Formula; Symmetry; Case; Theory; Remark; Result
clean (0001) surface of ruthenium; -; "reaction [C6H15O3Si]* + Ru(tmm)(CO)3 → [C6H15O3Si]Ru(tmm)(CO)2* + CO (Ru(tmm)(CO)3 = tricarbonyl(trimethylenemethane)ruthenium) at a full inhibitor layer of trimethoxy(propyl)silane (bound by Si(nPr)(OMe)3 → SiC6H15O3* + ½ H2; 1.9 per nm²), supercell area of 1.57 nm²"; r2SCAN+rVV10; not checked against measurements; ΔE_rxn (separated reactants → adsorbed products) 0.98 eV
Cl-covered Si(001)-2×1, strained by +3.0% in its plane; -; "reaction H2(g) + Cl* → H* + HCl(g) (exchange with a surface group; the two bonds swap partners) at a surface Si atom, 2.51 nm² cell"; ωB97M-V//r2SCAN+rVV10 with a CCSD(T) cluster correction; not checked against measurements; "ΔE_ads before reaction (negative if bound) -0.04 eV; reaction energy ΔE, separated reactants → separated products 0.71 eV; pre-desorption reaction energy, from separated reactants to adsorbed products 0.57 eV; desorption energy of the gaseous product 0.14 eV"
free pair of neutral cadmium and iridium atoms; -; collision: head-on, energy: CM frame, electronic state: lowest found; scalar-relativistic Hartree-Fock; not checked against measurements; "minimum interatomic separation R_min in a collision at 300 eV 0.989 Å; minimum interatomic separation R_min in a collision at 1000 eV 0.745 Å; minimum interatomic separation R_min in a collision at 3000 eV 0.549 Å"
bare amorphous InGaZnO4; -; C atom (bonded to 4 C) of intact adsorbed dicobalt hexacarbonyl tert-butylacetylene, coverage 0.86 per nm²; r2SCAN ΔSCF on r2SCAN+rVV10 geometries; "its lab check passed, but had no case like this; one small patch, and a learned potential made the glass"; C 1s core ionization energy (relative to the vacuum level of the surface with no adsorbate, calibrated using one experimental peak) 290.96 eV
zinc-blende Ge0.5Si0.5; -; vanadium replacing Si, ordered structure, charge state -1, 2 unpaired electrons, free-carrier scattering neglected, defect concentration 1 × 10²⁰ cm⁻³; HSE06 (partly with r2SCAN force constants) + T-matrix and Boltzmann transport; "the same calculation in r2SCAN missed its lab check on dopants that give free carriers; leaves out scattering by the defect's spin or reorientation; from a small supercell, whose images affect the defect strongly; the real, disordered material conducts heat much less well"; "average inverse relaxation time for phonon-defect scattering at 0.5 THz 0.031 ns⁻¹; average inverse relaxation time for phonon-defect scattering at 1 THz 0.55 ns⁻¹; average inverse relaxation time for phonon-defect scattering at 1.5 THz 3.7 ns⁻¹; average inverse relaxation time for phonon-defect scattering at 2 THz 26 ns⁻¹; average inverse relaxation time for phonon-defect scattering at 3 THz 140 ns⁻¹; average inverse relaxation time for phonon-defect scattering at 4 THz 76 ns⁻¹"
amorphous HfO2 with 6.7 OH/nm²; -; reaction O-H* + hexyne → O-(hexyne·H)* (hexyne = 3-hexyne), supercell area of 1.19 nm²; r2SCAN+rVV10; one patch of a glass that a learned potential made; "Bader charge of the reacting H atom at the transition state 0.62 e; Bader charge of the reacting C atom at the transition state -0.40 e"
free pair of neutral neon and hafnium atoms; -; lowest electronic state located, positive if the negative end points away from Hf; scalar-relativistic r2SCAN; -; "μ at 2 Å separation -2.05 D; μ at 2.2 Å separation -1.82 D; μ at 2.4 Å separation -1.31 D; μ at 2.6 Å separation -0.99 D; μ at 2.8 Å separation -0.72 D; μ at 3 Å separation -0.73 D"
wurtzite gallium(III) nitride; P6_3mc; K replacing Ga (K_{Ga}), net spin moment: 1 μB for charge -1, 0 μB for charge -2; r²SCAN; such energies were too low in their lab check; "vertical emission energy for radiative electron capture at charge state -1 0.67 eV; vertical optical ionization energy, electron to the conduction band, initial charge state -2 1.56 eV; vertical emission energy for recombination of a valence band hole with the defect in charge state -2 0.80 eV; optical ionization energy (vertical) for hole detrapping from charge -1 1.70 eV"
amorphous SiO2 with 4.1 OH groups/nm²; -; "F atom (bonded to Ta; F-Ta 1.84 Å) of intact adsorbed TaF5, at a coverage of 0.69/nm²"; r2SCAN+rVV10; "one small patch, and a learned potential made the glass; the surface is metastable, as it has a lower form"; z coordinate relative to the highest non-hydrogen atom of the slab without adsorbate 3.7 Å
calcium- and silicon-codoped wurtzite AlN, with 8.33% and 8.33% of cation sites occupied, respectively; -; (0001) film, +1% biaxial strain, one Al40Ca4Si4N48 SQS; GGA-PBEsol; the same calculation in r2SCAN+rVV10 missed its lab check; "ion-clamped dielectric constant perpendicular to c 4.76; electronic dielectric constant along [0001] 4.95"
aqueous [Zn(C2H4NO2)(H2O)4]⁺; -; "octahedral, singlet, ligand bound by 1 amine N and 1 carboxyl O; ligand, in any protonation state: glycinate"; ωB97M-V/SMD//B3LYP-D4 with no outer waters; -; "highest occupied MO energy -9.954 eV; LUMO energy level (E_LUMO, potentially a diffuse state) 0.425 eV; continuum solvation energy -431.0 kJ mol⁻¹; electric dipole moment μ (centre-of-mass origin) 19.62 D"
MoO2Br2 adsorbed on Mo(110) precovered with 10.7 NH per nm²; -; 1.12 nm² cell; r2SCAN+rVV10//rev-vdW-DF2; "the same calculation in rev-vdW-DF2 missed its lab check on clean surfaces; the layer rearranges into a higher form than its reference, and a lower one may exist"; chemisorption or physisorption energy (negative if bound) -3.27 eV
zinc-blende InAs; F-43m; Ir on In's site; HSE; -; "Ir–As nearest-neighbour bond length for charge 0 2.38 Å; off-center displacement of Ir (charge state 0) 0.18 Å"
1,3-butadiene adsorbed on hydroxylated α-Al2O3(0001), with 15.3 bridging OH per nm²; -; coverage 0.73 per nm², intact; r2SCAN+rVV10; not checked against measurements; E_slab+ads − E_slab − E_ads,free -0.48 eV
amorphous Si3N4 with 4.3 NH2 and 4.3 NH per nm²; -; "reaction N-H* + Hf(OtBu)4 → N-Hf(OtBu)3* + tBuOH (Hf(OtBu)4 = tetrakis(tert-butoxo)hafnium) at a full inhibitor layer of butanal (bound by butanal → C4H8O*; 0.9 per nm²), 1.16 nm² cell, gas at 10 Pa"; transition-state theory on r2SCAN+rVV10; "not checked against measurements; an unconfirmed saddle; crowded by its periodic images; its edge-sharing tetrahedra may be unusually reactive; one patch of a glass that a learned potential made; the slab has a lower form; with estimated vibrations"; "activation energy of the reaction from the adsorbed state, from the local Arrhenius slope at 250 °C 0.54 eV; log10 of the first-order pre-exponential factor for reaction of the adsorbed species in s⁻¹ at 250 °C 9.9; log10 k_fwd (k_fwd in s⁻¹, adsorbed reactant) at 250 °C 4.7"
amorphous InZnO_x (In/Zn = 1/1); -; "In atom (bonded to 6 O; 3.68 Å from the defect) at interstitial H (charge -1; as H on metal; nearest metals Zn at 1.7 Å, In at 1.9 Å, Zn at 2.5 Å, Zn at 3.2 Å and In at 3.3 Å)"; r²SCAN; "not checked against measurements; a learned potential made the glass; usually not the lowest form at this charge; without the cell's charged background, about 0.2 eV higher per unit of positive charge; with the core hole its sign may differ"; "In 1s XPS binding energy shift (initial-state approximation) referenced to the mean of all In sites in the defect-free film -0.03 eV; initial-state contribution to the In 1s binding energy shift, referenced to the same atom with no defect present -0.48 eV"
tetragonal ZrO2 in P42/nmc with Sn at 3.12% of the cation sites and uncompensated O vacancies at 3.12% of the O sites; -; 0 GPa, Zr31SnO62 quasirandom supercell, single configuration; r2SCAN+rVV10; this method missed its lab check; total energy difference with respect to the polar Pca2_1 polymorph 3.0 meV per formula unit
bare W(100); -; one impact of a neutral 25 eV He atom, incident along the normal, on a line that passes 1.27 Å from W at the top and 1.01 Å from W 1.5 Å below the top, slab at 0 K, depths below the host's highest atom, negative above it; r2SCAN molecular dynamics; one trajectory, not a mean; "rise in potential energy 12.4 fs into the simulation 14.91 eV; rise in potential energy 13.7 fs into the simulation 23.83 eV; rise in potential energy 19 fs into the simulation 10.82 eV; rise in potential energy 23.5 fs into the simulation 1.46 eV; rise in potential energy 27.6 fs into the simulation 0.74 eV; rise in potential energy 31.7 fs into the simulation 0.81 eV"
amorphous InZnO_x (In/Zn = 2/1); -; "O atom (bonded to 4 In; 3.67 Å from the defect) at interstitial H (charge +1; as a hydroxyl; nearest metals Zn at 2.7 Å, In at 2.7 Å, In at 2.9 Å, Zn at 3.0 Å and In at 3.2 Å)"; LAK on r2SCAN geometries; "such values missed their lab check; a learned potential made the glass"; C_Q (e²qQ/h) of ¹⁷O -1.39 MHz
gas-phase dissociative ionization e⁻ + dmap → CH2NMe2 + MeCHO⁺ + 2 e⁻; -; parent molecule: 1-dimethylamino-2-propoxyl radical; PBE0-D3(BJ)//ωB97X-D3(BJ); not checked against measurements; thermodynamic threshold energy at 0 K 10.09 eV
free pair of neutral copper and krypton atoms; -; collision: head-on, energy: CM frame, electronic state: lowest found; scalar-relativistic CCSD(T); not checked against measurements; "minimum interatomic separation R_min in a collision at 1000 eV 0.589 Å; minimum interatomic separation R_min in a collision at 3000 eV 0.4089 Å"
addition WOF4(g) + N2H4(g) → W(NH2NH)(OH)F4(g); -; -; ωB97M-V//ωB97X-D3(BJ); not checked against measurements; "enthalpy change of the reaction at 298 K -28.2 kJ mol⁻¹; reaction Gibbs energy ΔrG at 100 °C and 1 bar 36.7 kJ mol⁻¹; reaction Gibbs energy ΔrG at 200 °C and 1 bar 54.0 kJ mol⁻¹; reaction Gibbs energy ΔrG at 300 °C and 1 bar 71.0 kJ mol⁻¹; reaction Gibbs energy ΔrG at 400 °C and 1 bar 87.8 kJ mol⁻¹"
amorphous In-Ga-Zn oxide (In:Ga:Zn = 2:1:2); -; "In atom (bonded to 6 O; 2.61 Å from the defect) at an O vacancy (charge 0; the missing O was bonded to 2 In and 2 Zn; nearest metals Zn at 1.6 Å, Zn at 1.7 Å, In at 1.9 Å, In at 2.6 Å and Ga at 3.4 Å)"; r²SCAN; "such values missed their lab check, which had only other elements; a learned potential made the glass"; "quadrupole coupling constant C_Q of ¹¹⁵In -234 MHz; ηQ 0.88"
the gas-phase dissociation SiH2(NH2) → SiH2 + NH2; -; -; PBE0-D3(BJ)//ωB97X-D3(BJ); not checked against measurements; BDE(0 K) 3.57 eV